{"compound": "ceria (CeO2)", "space_group": "Fm-3m, no. 225", "system": "+0.8% uniaxial strain along [110]", "method": "PET-OMat-S (machine-learned potential)", "mean phonon thermal conductivity κph at a temperature of 300 K [W/(m K)]": 11.13, "isotopically pure lattice thermal conductivity κ_pure at 300 K, averaged over x, y and z [W/(m K)]": 11.14, "observed": "unstrained CeO2 (Fm-3m): thermal conductivity 11.7 W/(m K) (320 K)"}